rev-vdW-DF2 predicts that the Al/Rh-terminated RhAl(110) surface with adsorbed Al(CH3CH(CH2)CH3)2F has a minimum bond length from adsorbed-species aluminum to surface rhodium of 2.57 Å, a shortest aluminum-aluminum bond from adsorbate to surface of 2.95 Å, a minimum bond length from adsorbed-species fluorine to surface aluminum of 1.86 Å, a longest Al-C bond length in the adsorbate of 2.01 Å, a r_max(C–C), adsorbate-internal bonds of 1.53 Å and a longest C-H bond length in the adsorbate of 1.16 Å.